1. Cd₂Hg₂S₃Se [#156]: r²SCAN frequency of the lowest Γ-point optical mode (negative values denote imaginary frequencies) 20.58 1/cm
2. GeBiSbS4, sheet: DFT-LDA frequency of the lowest Γ-point optical mode (negative values denote imaginary frequencies) 46.45 1/cm
3. Ga2AlNAs2 [I-4m2]: PET-MAD-S 1.6 (machine-learned potential) frequency of the lowest Γ-point optical mode (negative values denote imaginary frequencies) 82.35 1/cm
4. YHF [F-43m]: SevenNet-0 (machine-learned potential) frequency of the lowest Γ-point optical mode (negative values denote imaginary frequencies) 229.3 1/cm
5. CdZnSi₄O₁₀ [#38]: MACE-MPA-0 (machine-learned potential) frequency of the lowest Γ-point optical mode (negative values denote imaginary frequencies) 75.73 1/cm
6. 1T-HfS2 [P-3m1]: r2SCAN+D3(BJ)-ATM frequency of the lowest Γ-point optical mode (negative values denote imaginary frequencies) 157.4 1/cm
7. YScB2S6 [R-3]: PET-OMat-S+D3(BJ) (machine-learned potential) frequency of the lowest Γ-point optical mode (negative values denote imaginary frequencies) 51.53 1/cm
8. HfRuN2 [P-3m1]: SevenNet-0 (machine-learned potential) frequency of the lowest Γ-point optical mode (negative values denote imaginary frequencies) -103.7 1/cm
9. YAuO₂ [#194], under biaxial strain of +3% in the (0001) plane, other dimensions fixed: GGA-PBE frequency of the lowest Γ-point optical mode (negative values denote imaginary frequencies) 35.59 1/cm, one-third of the trace of the high-frequency dielectric tensor 5.197, long-wavelength index of refraction (isotropic average) 2.280
10. SnGeSi₆ [#160], 3 GPa: PET-MAD-S 1.6 (machine-learned potential) frequency of the lowest Γ-point optical mode (negative values denote imaginary frequencies) 95.42 1/cm
11. PbCdSSe [#160]: GGA-PBE frequency of the lowest Γ-point optical mode (negative values denote imaginary frequencies) 28.73 1/cm
12. gamma-indium monoselenide [#160]: PBE+D3(BJ) frequency of the lowest Γ-point optical mode (negative values denote imaginary frequencies) 39.31 1/cm